MnFe4Pt2Ni (P2/m), P2/m order by PBEsol+DMFT → largest paramagnetic-state d-shell local moment at long times 3.545 μ_B, largest instantaneous d-shell magnetic moment 3.717 μ_B
LaCoGe (P4/nmm), spins ferromagnetic by r²SCAN (remark: doubtful: it relaxed to a cell whose proportions differ from the given one's by over 8%) → ΔEf -0.60 eV per atom
LuSe2 (Pmmn), +3% uniaxial strain along [100] by GGA-PBEsol → atomic volume 21.4 Å³/atom
tetragonal MnNi2Al3 (P4/mmm, tetragonal) by r²SCAN → ΔEf -0.57 eV per atom
WS2 (P-6m2), at 3 GPa by r²SCAN+D3(BJ) → CBM effective mass 0.57 mₑ
cubic Zr3As4 (I-43d, cubic), uniaxial strain ε = -2.4% along [001] by GGA-PBEsol → DOS within ~0.4 eV of EF 0.271 states/eV per atom, strain energy 6.790 meV per atom, σ (uniaxial, tension positive) -4.824 GPa
Mn2SiGe (P21) by GGA-PBEsol → lowest optical phonon frequency at Γ (imaginary shown as negative) 154.6 cm^-1
trigonal Mo2CrTiN4 (P-3m1, trigonal) by HSE12s → lowest optical phonon frequency at Γ (imaginary shown as negative) 133.3 cm^-1